BaY(BO$_{3}$)$_{2}$ (No. 15) | r2SCAN | magnetic moment per atom: 0.10 μB/atom
Pd3Pt2Sn2 (C2/m) | r2SCAN | real part ε$_{1}$ of the complex permittivity for 633 nm light: -5.7 | Im(ε) at 633 nm: 15